Computed values

| Crystal | Space group | System | Functional | Remark | Surface energy σ [J/m²] |
|---|---|---|---|---|---|
| Hf2ZrCoCu2Al3 | Amm2, #38 | (110)-oriented surface, thickness t = 3.7 Å | HSE06 | doubtful: it includes the strain energy of another functional's geometry | 2.18 |